First-principles data

Crystal; Symmetry; Case; Functional; Result
yttrium lutetium tantalum oxide (YLu2TaO7); Cmcm; +1.5% biaxial strain parallel to (001); DFT-PBEsol; "reciprocal of the direction-averaged inverse hole effective mass 1.587 m₀; energy difference ΔE with respect to the unstrained lattice 5.109 meV atom⁻¹; avg. in-plane stress (+ = tension) 4.511 GPa"
AsF3; P63; at 4 GPa; HSE06+D3; calculated energy band gap 6.86 eV
Pd5Zn intermetallic; C2/m; -; PET-OMat-S (machine-learned potential); "shear modulus (VRH average) 41.49 GPa; Young's modulus (Voigt–Reuss–Hill average) 114.3 GPa; Poisson's ratio ν_H in the Hill approximation 0.378; v_L (polycrystal) 4.391 km s⁻¹; transverse elastic wave velocity in the polycrystal 1.946 km s⁻¹; Debye temperature from elastic constants 264.6 K"
Nb2TaSiGe5; C2; -; PET-MAD-S 1.6 (machine-learned potential); K_0 145 GPa